First-principles data

Task: estimate the r2SCAN result for S trapped at a vacancy of Mo in Mo2C (Pbcn) (S next to 4 Mo and 2 C, host C displaced off the lattice sites).
Answer: vibrational energy ħω of S in the fixed host (lowest of three modes) 30 meV, vibrational energy ħω of S in the fixed host (middle of three modes) 37 meV and vibrational energy ħω of S in the fixed host (highest of three modes) 38 meV